Calculated properties

According to r2SCAN + SOC, orthorhombic CrLiKO₄ (space group Pna2₁) has a magnitude of the valence-band spin splitting of 0.00 meV and a conduction-band spin splitting of 0.00 meV.

According to r2SCAN + SOC, monoclinic C₁₅H₁₅Cl₅Cu₅N₃S₃ (space group Cm) has a magnitude of the valence-band spin splitting of 7 meV and a conduction-band spin splitting of 0.00 meV.